{"compound": "BaAl2S4", "space_group": "P4/nbm", "system": "(100) face, 7.7 Å film", "method": "DFT (PBEsol)", "surface energy [J/m2]": 0.26}
{"compound": "HfMo2N3", "space_group": "P6322", "system": "(10-10) surface, 4.3 Å film", "method": "PET-OMat-S (machine-learned potential)", "surface energy [J/m2]": 2.14}
{"compound": "CaAuAs", "space_group": "P-6m2", "system": "(11-20) surface, 15.2 Å film", "method": "DFT (PBEsol)", "surface energy [J/m2]": 0.89}
{"compound": "LaMn2GeSi", "space_group": "I4mm", "system": "(100) face, 8.0 Å film", "method": "HSE06 hybrid DFT", "remark": "doubtful: it includes the strain energy of another functional's geometry", "surface energy [J/m2]": 1.56}